## YTiNbO6 (space group P21/c)
r2SCAN results
mean atomic volume: 11.7 Å3/atom

## Y5Os4Ge10 (space group P4/mbm)
r2SCAN results
shear modulus: 54 GPa
Young's modulus of elasticity: 141 GPa

## NiCu10ZnGe4 (space group P21/m), (001) face
r2SCAN results
remark: on (001), next to Cu, Ni and Zn
r2SCAN dissociative adsorption energy of H2 (adjacent fragments): -0.15 eV

## In11CrW12O48 (space group Fmmm)
r2SCAN+U results
mean atomic volume: 12.0 Å3/atom